Computed values

orthorhombic MgNi2H3 in Cmce was studied in r2SCAN+SOC (remark: The undoped crystal's own electrons and holes change the coefficient by 10 μV/K or more up to 10²⁰ per cm³ at 300 K, up to 10²¹ at 600 K and up to 10²¹ at 900 K, and the second set's often at heavier doping and lower temperature too. Those values hang on the overlap, and on giving electrons and holes the same relaxation time. r2SCAN can close a real gap), where its σcc/τ at zero doping and T = 300 K equals 350 ×10¹⁸ per Ω m s, its σcc/τ at zero doping and T = 600 K equals 350 ×10¹⁸ per Ω m s and its σcc/τ at zero doping and T = 900 K equals 350 ×10¹⁸ per Ω m s.
Within DFT (r2SCAN), rhombohedral HgRhF6 in R-3 is found to have a computed min. direct gap of 0.37 eV and a computed fundamental gap including spin–orbit effects of 0.32 eV.